Simulation summary

Within HSE06 hybrid DFT, AlIn4N3Sb2 (Imm2, No. 44) is found to have an enthalpy of formation of 0.02 eV per atom.
As2Ba3H3Mg3Sb (R3, No. 146) was studied in r2SCAN+SOC, where its enthalpy of formation equals -0.97 eV per atom.